wurtzite AlN (P63mc), B on Al's site next to Be on Al's site, charge 0, C1 symmetry
functional: DFT-r2SCAN
mean distance from B to 3 N neighbours (for the defect's B): 1.639 Å
mean distance from Be to 3 N neighbours (for the defect's Be): 1.706 Å
net spin moment: 1 μB